DFT results

| Crystal | Space group | System | Functional | Wavenumber of the lowest-lying optical phonon at the Brillouin zone centre (negative if imaginary) [1/cm] |
|---|---|---|---|---|
| Y2In | P6_3/mmc | -1.2% uniaxial strain along [1-100] | PET-OMat-S (machine-learned potential) | 59.83 |
| HfTi2S2Se4 | P3m1 | on the lattice of HfSn2S2Se4 | r2SCAN+rVV10 | 13.75 |